Computed values

- Rb3KTl2F6 in C2/m: r2SCAN nearest-neighbour K–F distance 2.71 Å, nearest-neighbour Rb–F distance 2.78 Å, nearest-neighbour Tl–F distance 2.78 Å
- Mo2Ir2PtB5 in Imm2: r2SCAN B–B nearest-neighbor distance 1.78 Å, nearest-neighbour Ir–B distance 2.18 Å, nearest-neighbour Mo–B distance 2.19 Å, nearest-neighbour Pt–B distance 2.23 Å
- Y2Pd4Ga5 in Fmmm: r2SCAN nearest-neighbour Pd–Ga distance 2.51 Å, Ga–Ga nearest-neighbor distance 2.63 Å, nearest-neighbour Y–Pd distance 3.05 Å
- Tl3Mn3VS8 in R-3m: r2SCAN nearest-neighbour Mn–S distance 2.43 Å, nearest-neighbour V–S distance 2.43 Å, nearest-neighbour Tl–S distance 3.12 Å
- SrSb in P6_3/mmc: r²SCAN+rVV10 Sb–Sb nearest-neighbor distance 3.26 Å, nearest-neighbour Sr–Sb distance 3.37 Å
- Ca2TaWO6 in P2_1/m: r²SCAN+U nearest-neighbour Ta–O distance 1.97 Å, nearest-neighbour W–O distance 2.07 Å, nearest-neighbour Ca–O distance 2.26 Å
- CrZrTiO6 in P4_2nm: r²SCAN+U nearest-neighbour Cr–O distance 1.91 Å, nearest-neighbour Ti–O distance 1.95 Å, nearest-neighbour Zr–O distance 2.06 Å
- MnTeS in P2/m: r²SCAN+rVV10 nearest-neighbour Mn–S distance 2.35 Å, nearest-neighbour Mn–Te distance 2.71 Å
- Cs2Hg2CrBr4 in I4/mmm: r²SCAN+rVV10 nearest-neighbour Cr–Br distance 2.53 Å, nearest-neighbour Hg–Cr distance 2.96 Å, nearest-neighbour Cs–Br distance 3.67 Å
- UZr2F12 in C2/m: r²SCAN+U nearest-neighbour Zr–F distance 2.01 Å, nearest-neighbour U–F distance 2.29 Å
- EuCrAmZrO6 in F-43m: r²SCAN+U nearest-neighbour Cr–O distance 1.94 Å, nearest-neighbour Zr–O distance 2.05 Å, nearest-neighbour Am–O distance 2.82 Å, nearest-neighbour Eu–O distance 2.82 Å
- MoPdAu in I4mm: r2SCAN nearest-neighbour Mo–Pd distance 2.72 Å, Au–Au nearest-neighbor distance 2.79 Å
- Sr2Mg2Ni15 in R-3m: r2SCAN Ni–Ni nearest-neighbor distance 2.40 Å, Mg–Mg nearest-neighbor distance 2.55 Å, nearest-neighbour Sr–Ni distance 3.00 Å
- YScPt4Si2 in Amm2: r2SCAN nearest-neighbour Pt–Si distance 2.42 Å, nearest-neighbour Sc–Si distance 2.81 Å, nearest-neighbour Y–Si distance 2.82 Å
- C8H12N2S2Zn2 in Cmc21: r²SCAN+rVV10 nearest-neighbour N–H distance 1.02 Å, nearest-neighbour H–C distance 1.08 Å, C–C nearest-neighbor distance 1.39 Å, nearest-neighbour N–Zn distance 2.10 Å, nearest-neighbour Zn–S distance 2.30 Å
- MgFe2AsO4 in C2/c: r²SCAN+U nearest-neighbour Fe–O distance 1.99 Å, nearest-neighbour As–O distance 2.09 Å, nearest-neighbour Mg–O distance 2.11 Å
- BiFe(BO3)2 in R-3: r²SCAN+U nearest-neighbour B–O distance 1.38 Å, nearest-neighbour Fe–O distance 2.03 Å, nearest-neighbour Bi–O distance 2.39 Å
- C14H20N2O3S in P-1: r²SCAN+rVV10 nearest-neighbour C–H distance 1.08 Å, nearest-neighbour C–O distance 1.21 Å, nearest-neighbour C–N distance 1.28 Å, C–C nearest-neighbor distance 1.39 Å, nearest-neighbour O–S distance 1.43 Å
- InTiSnCl6 in C2: r²SCAN+U+rVV10 nearest-neighbour Ti–Cl distance 2.37 Å, nearest-neighbour Sn–Cl distance 2.65 Å, nearest-neighbour In–Cl distance 2.98 Å
- W3RuIr2 in P4/mmm: r2SCAN nearest-neighbour W–Ru distance 2.73 Å, nearest-neighbour W–Ir distance 2.75 Å
- KIrCl6 in F-43m: r²SCAN+rVV10 nearest-neighbour Ir–Cl distance 2.30 Å, nearest-neighbour K–Cl distance 3.37 Å
- Mn4Pt15Zn in P4/mmm: r2SCAN nearest-neighbour Mn–Pt distance 2.75 Å, Pt–Pt nearest-neighbor distance 2.75 Å, nearest-neighbour Pt–Zn distance 2.75 Å
- Co5PdTe12 in C2/m: r²SCAN+rVV10 nearest-neighbour Co–Te distance 2.53 Å, nearest-neighbour Pd–Te distance 2.67 Å
- YbFe(PO4)2 in C2/m: r²SCAN+U nearest-neighbour P–O distance 1.51 Å, nearest-neighbour Fe–O distance 1.92 Å, nearest-neighbour Yb–O distance 2.20 Å